Calculated properties

Within r2SCAN+rVV10//rev-vdW-DF2, CH3C(CH2)N* dissociation to CH3C(CH)N* + H* at the (111) surface of molybdenum (remark: the same calculation in rev-vdW-DF2 missed its lab check) is found to have an activation barrier relative to the adsorbed reactant of 0.28 eV.

nitrogen loss from adsorbed HCN (HCN* → CH* + N*) on the Ni/Si-terminated NiSi(010) slab with bulk axes b < a < c was studied in rev-vdW-DF2 (remark: this method missed its lab check), where its activation barrier relative to the adsorbed reactant equals 1.07 eV and its energy of the activated complex relative to the reactant in the gas phase equals -0.70 eV.

Within rev-vdW-DF2, CCH2CH2C* dissociation to CCH2CHC* + H* at the (0001) surface of ruthenium (remark: this method missed its lab check) is found to have an activation barrier relative to the adsorbed reactant of 0.50 eV.

the reaction CCHCHC* → CCHCC* + H* on Co(0001) was studied in r2SCAN+rVV10//rev-vdW-DF2 (remark: the same calculation in rev-vdW-DF2 missed its lab check; its magnetic state may differ from rev-vdW-DF2's), where its activation barrier relative to the adsorbed reactant equals 1.19 eV.

Within optB88-vdW//rev-vdW-DF2, the elementary step AlClI* → AlI* + Cl* on the Al-terminated (110) surface of γ-TiAl (remark: the same calculation in rev-vdW-DF2 missed its lab check) is found to have an activation barrier relative to the adsorbed reactant of 0.32 eV.

the reaction CF3C(O)O* → CF2C(O)O* + F* on Ir(111) was studied in RPBE//rev-vdW-DF2 (remark: the barrier may be too low, as DFT didn't follow the whole path), where its activation barrier relative to the adsorbed reactant equals 1.77 eV.

Within RPBE//rev-vdW-DF2, the reaction Mo(CH3C(CH2)(CH3)N)((CH3)3CN)* → Mo((CH3)3CN)* + CH3C(CH2)(CH3)N* on Mo/N-terminated β-Mo2N(001) (remark: the program warned about an electronic state) is found to have an activation barrier relative to the adsorbed reactant of 1.70 eV.

loss of one H atom from adsorbed HCN to the surface, forming CN* and H*, on Si-terminated MoSi2(112) in the tetragonal phase was studied in optB88-vdW//rev-vdW-DF2 (remark: the same calculation in rev-vdW-DF2 missed its lab check; the surface itself rearranges), where its activation barrier relative to the adsorbed reactant equals 1.35 eV.

Within optB88-vdW//rev-vdW-DF2, the reaction cyclo[C(CH3)CH2CH2CHCH]* → MeCpH* + H* on Rh(211) (MeCpH: 1-methylcyclopentadiene) (remark: the same calculation in rev-vdW-DF2 missed its lab check) is found to have an activation barrier relative to the adsorbed reactant of 0.28 eV.

the reaction Mo((CH3)3CN)2(CH3NCH2)(N(CH3)2)* → Mo((CH3)3CN)2(N(CH3)2)* + CH3NCH2* on Si-terminated Mo3Si(110) was studied in r2SCAN+rVV10//rev-vdW-DF2 (remark: the same calculation in rev-vdW-DF2 missed its lab check; the barrier may be too low, as DFT didn't follow the whole path), where its activation barrier relative to the adsorbed reactant equals 0.38 eV.

Within rev-vdW-DF2, the reaction Sc(CH3NC(CH3)NCH2)* → Sc* + CH3NC(CH3)NCH2* on Al/Sc-terminated Al3Sc(111) precovered with 12.1 N per nm² (in-plane cell area 1.16 nm²) (remark: this method missed its lab check on clean surfaces' barriers; the surface itself rearranges; the layer rearranges into a lower form than its reference; the layer has a lower arrangement that the search missed; counts from the reactant's rearranged layer; the top may be too high, as its layer is in a higher form than the reactant's; may include a further rebuilding of the surface; only an estimate, as no saddle converged) is found to have an activation barrier relative to the adsorbed reactant of 1.68 eV.

Within RPBE//rev-vdW-DF2, scission of SiCl3N(CH3)2* into SiCl2N(CH3)2* and Cl* on the (011) face of PtSi terminated by Si (axes b < a < c) (remark: the reactant is unbound in this method, so this means little) is found to have an activation barrier relative to the adsorbed reactant of 0.70 eV.